compound; space group; system; theory; remark; result
Hf2ZnC; No. 194; (10-10) face, 5.6 Å thick layer; r2SCAN meta-GGA; -; density of states within about 0.2 eV of the Fermi energy 0.749 states/eV per atom
WPtAu; No. 129; (100) face, 5.5 Å thick layer; HSE06 hybrid DFT; doubtful: it includes the strain energy of another functional's geometry; E_surf 1.95 J/m^2
V2Al; No. 139; neutral B_i defect, 27-atom supercell, Al-rich conditions; rev-vdW-DF2; doubtful: it includes the strain energy of another functional's geometry; energy of formation 0.73 eV
LaCu3Ge2; No. 194; -; MACE-MPA-0 (machine-learned potential); -; formation energy -0.36 eV per atom